Simulation summary

* Σ21 (4-21)[11-2] symmetric tilt grain boundary in fcc Ir: r2SCAN + Landauer transport (remark: this method missed its lab check) area-specific resistance 0.597 fΩ m², average electron reflection coefficient 54.8 %, Landauer conductance per unit area 0.9181 ×10¹⁵ S/m²
* (11-21) twin boundary in WC-type WC: r2SCAN + Landauer transport (remark: this method missed its lab check on pure metals' clean boundaries) area-specific resistance 4.76 fΩ m², average electron reflection coefficient 56.6 %, Landauer conductance per unit area 0.1190 ×10¹⁵ S/m²
* Σ9 (114)[1-10] symmetric tilt grain boundary in fluorite NiSi2: LAK + Landauer transport (remark: the same calculation in r2SCAN missed its lab check on pure metals' clean boundaries; a lower structure may exist) area-specific resistance 4.92 fΩ m², average electron reflection coefficient 71.5 %, Landauer conductance per unit area 0.1455 ×10¹⁵ S/m²
* Σ51 (1 1 10)[1-10] symmetric tilt grain boundary in bcc Mo: r2SCAN + Landauer transport (remark: this method missed its lab check) area-specific resistance 0.604 fΩ m², average electron reflection coefficient 42.8 %, Landauer conductance per unit area 0.7080 ×10¹⁵ S/m²
* (307)[010] symmetric tilt GB in C11b-structure WSi2: PBEsol + Landauer transport (remark: the same calculation in r2SCAN missed its lab check on pure metals' clean boundaries; sensitive to the cell, as the crystal has few channels) area-specific resistance 7.28 fΩ m², average electron reflection coefficient 55.2 %, Landauer conductance per unit area 0.07579 ×10¹⁵ S/m²
* bcc Mo(110) / one sheet of graphene / fcc Cu(111) junction, bottom→top, matched at 7:9:9 surface cells, ≤ 2.4% strain, relative twists 6° then 0° between adjacent close-packed rows, zigzag edge direction of the sheet: r2SCAN + Landauer transport (remark: this method missed its lab check on sharp joins of pure metals; an idealized interface) area-specific resistance 3.67 fΩ m², mean electron reflectance for upward incidence from the lower Mo 81.3 %, R̄ (incident from top Cu) 80.4 %, Landauer conductance per unit area 0.2205 ×10¹⁵ S/m²
* the C11b MoSi2(110) / C54 TiSi2(001) junction, listed from the bottom up, strained by up to 2.8%, close-packed rows parallel, with a the shortest axis and c the longest: PBEsol + Landauer transport (remark: the same calculation in r2SCAN missed its lab check on sharp joins of pure metals; an idealized interface; sensitive to the cell, as the crystal has few channels) area-specific resistance 9.85 fΩ m², mean probability of reflection for electrons arriving from the underlying MoSi2 45.0 %, averaged electron reflection probability from the overlying TiSi2 side 87.8 %, Landauer conductance per unit area 0.06745 ×10¹⁵ S/m²
* Σ99 (557)[1-10] symmetric tilt grain boundary in fcc Al: PBEsol + Landauer transport (remark: the same calculation in r2SCAN missed its lab check) area-specific resistance 0.287 fΩ m², average electron reflection coefficient 29.8 %, Landauer conductance per unit area 1.037 ×10¹⁵ S/m²
* Ni_Al at the 35.4° Σ27 (1 -4 1)/(-11 -4 5) asymmetric GB in NiAl (CsCl structure), lowest-energy configuration found, 3.83 antisites/nm²: LAK + Landauer transport (remark: the same calculation in r2SCAN missed its lab check on pure metals' clean boundaries) area-specific resistance 0.901 fΩ m², mean electron reflection probability for incidence from the (1 -4 1) grain 47.1 %, mean electron reflection probability for incidence from the (-11 -4 5) grain 48.4 %, Landauer conductance per unit area 0.5303 ×10¹⁵ S/m²
* (30-31)[1-210] symmetric tilt grain boundary in AlB2-type TiB2: PBEsol + Landauer transport (remark: the same calculation in r2SCAN missed its lab check on pure metals' clean boundaries) area-specific resistance 3.95 fΩ m², average electron reflection coefficient 57.4 %, Landauer conductance per unit area 0.1455 ×10¹⁵ S/m²
* the bcc W(110) / about 10 Å of melt-quenched Ta2N / bcc W(110) junction, the lowest in energy of 3 small samples, listed from the bottom up, close-packed rows parallel: LAK + Landauer transport (remark: the same calculation in r2SCAN missed its lab check on sharp joins of pure metals; a learned potential made the glass; the film is partly ordered) area-specific resistance 4.36 fΩ m², average electron reflection coefficient 75.3 %, Landauer conductance per unit area 0.1729 ×10¹⁵ S/m²
* bcc Mo(110) / Si-terminated fluorite NiSi2(111) junction, bottom-to-top order, 15:8 surface-cell match, maximum strain 1.7%, 5° twist between close-packed rows of successive crystals: r2SCAN + Landauer transport (remark: this method missed its lab check on sharp joins of pure metals; an idealized interface) area-specific resistance 2.22 fΩ m², mean electron reflectance for upward incidence from the lower Mo 76.3 %, averaged electron reflection probability from the overlying NiSi2 side 48.4 %, Landauer conductance per unit area 0.2814 ×10¹⁵ S/m²
* fcc Cu(111)/bcc Nb(110)/fcc Cu(111) sandwich with 4 atomic layers of Nb, bottom-up layer order, 14:10:14 surface meshes in the common cell, largest strain 2.1%, in-plane misorientation of close-packed rows 9° between layers 1 and 2 and 9° between layers 2 and 3, crystal axes of the two leads aligned: r2SCAN + Landauer transport (remark: this method missed its lab check on sharp joins of pure metals; an idealized interface) area-specific resistance 1.07 fΩ m², average electron reflection coefficient 54.5 %, Landauer conductance per unit area 0.5079 ×10¹⁵ S/m²
* [1-210](10-11) symmetric tilt GB (tilt axis, then GB plane) in hcp Re: PBEsol with spin–orbit coupling + Landauer transport (remark: the same calculation in r2SCAN missed its lab check) area-specific resistance 0.776 fΩ m², average electron reflection coefficient 43.1 %, Landauer conductance per unit area 0.5547 ×10¹⁵ S/m²
* CsCl-type RuAl(110) / about 10 Å of melt-quenched Ti2ON / CsCl-type RuAl(110) junction, lowest-E of 3 small models, layers in order from the bottom up, parallel close-packed rows: LAK + Landauer transport (remark: the same calculation in r2SCAN missed its lab check on sharp joins of pure metals; a learned potential made the glass; the film is partly ordered) area-specific resistance 8.14 fΩ m², average electron reflection coefficient 91.7 %, Landauer conductance per unit area 0.1127 ×10¹⁵ S/m²
* fcc Cu(111) / Sc-terminated C15 Al2Sc(111) junction, ordered bottom → top, 4:1 lateral supercell, strained ≤2.8%, close-packed directions in parallel: r2SCAN + Landauer transport (remark: this method missed its lab check on sharp joins of pure metals; an idealized interface) area-specific resistance 1.44 fΩ m², mean electron reflectance for upward incidence from the lower Cu 68.1 %, averaged electron reflection probability from the overlying Al2Sc side 34.3 %, Landauer conductance per unit area 0.3544 ×10¹⁵ S/m²
* the Σ51 (551)[1-10] symmetric tilt grain boundary in fcc Ag: LAK + Landauer transport (remark: the same calculation in r2SCAN missed its lab check) area-specific resistance 0.125 fΩ m², average electron reflection coefficient 10.1 %, Landauer conductance per unit area 0.8112 ×10¹⁵ S/m²
* B20 CoSi(001) / 7 atomic planes of N-terminated rock-salt TaN(111) / B20 CoSi(001) junction, layers named in order from the bottom, domain matching 5:12:5 in surface cells, strain within 2.7%, close-packed rows offset in azimuth by 7° then 7° relative to the preceding layer: LDA + Landauer transport (remark: the same calculation in r2SCAN missed its lab check on sharp joins of pure metals; an idealized interface; a layer is distorted or partly rebuilt; may not be converged; sensitive to the cell, as the crystal has few channels; its magnetic state is unsure; a lower structure may exist) area-specific resistance 36.7 fΩ m², average electron reflection coefficient 75.1 %, Landauer conductance per unit area 0.02044 ×10¹⁵ S/m²
* fcc-Rh(111)/N/fcc-Rh(111) with an interfacial N areal density of 3.6 nm⁻², stack order bottom → top, close-packed atomic rows parallel, both electrodes aligned: PBEsol + Landauer transport (remark: the same calculation in r2SCAN missed its lab check on sharp joins of pure metals; an idealized interface) area-specific resistance 0.189 fΩ m², average electron reflection coefficient 29.0 %, Landauer conductance per unit area 1.537 ×10¹⁵ S/m²
* Si-terminated fluorite CoSi2(111) / 3 atomic planes of Ta-terminated rock-salt TaN(111) / Si-terminated fluorite CoSi2(111) junction, bottom-up layer order, 9:13:9 surface meshes in the common cell, largest strain 0.4%, in-plane misorientation of close-packed rows 14° between layers 1 and 2 and 14° between layers 2 and 3, crystal axes of the two leads aligned: LAK + Landauer transport (remark: the same calculation in r2SCAN missed its lab check on sharp joins of pure metals; an idealized interface) area-specific resistance 3.01 fΩ m², average electron reflection coefficient 71.1 %, Landauer conductance per unit area 0.2361 ×10¹⁵ S/m²
* fcc-Cu(111)/N/fcc-Cu(111) with an interfacial N areal density of 7.5 nm⁻², layers listed bottom-up, with close-packed rows aligned and the two leads in twin orientation: r2SCAN + Landauer transport (remark: this method missed its lab check on sharp joins of pure metals; an idealized interface; a lower structure may exist) area-specific resistance 1.45 fΩ m², average electron reflection coefficient 61.8 %, Landauer conductance per unit area 0.4261 ×10¹⁵ S/m²
* Al-terminated θ-CuAl2(110) / 4 atomic planes of bcc W(110) / Al-terminated θ-CuAl2(110) junction, layers named in order from the bottom, domain matching 4:11:4 in surface cells, strain within 3%, close-packed rows offset in azimuth by 14° then 14° relative to the preceding layer: r2SCAN + Landauer transport (remark: this method missed its lab check on sharp joins of pure metals; an idealized interface; may not be converged; a lower structure may exist) area-specific resistance 4.27 fΩ m², average electron reflection coefficient 79.1 %, Landauer conductance per unit area 0.1854 ×10¹⁵ S/m²
* bcc-Ta(110)/NiAl(110) (CsCl structure) heterointerface, listed from the bottom up, matched at 6:4 surface cells, each crystal's close-packed rows turned from the last one's by 16°: PBEsol with spin–orbit coupling + Landauer transport (remark: the same calculation in r2SCAN missed its lab check on sharp joins of pure metals; an idealized interface) area-specific resistance 1.05 fΩ m², mean electron reflectance for upward incidence from the lower Ta 68.4 %, averaged electron reflection probability from the overlying NiAl side 46.8 %, Landauer conductance per unit area 0.5477 ×10¹⁵ S/m²
* the bcc Mo(110) / Hf-terminated CuAl2-type Hf2Si(110) junction, listed from the bottom up, matched at 10:3 surface cells, strained by up to 1%, close-packed rows parallel: r2SCAN + Landauer transport (remark: this method missed its lab check on sharp joins of pure metals; an idealized interface; it has moments that may be an artifact; a lower structure may exist) area-specific resistance 4.73 fΩ m², mean electron reflectance for upward incidence from the lower Mo 87.3 %, averaged electron reflection probability from the overlying Hf2Si side 48.6 %, Landauer conductance per unit area 0.1436 ×10¹⁵ S/m²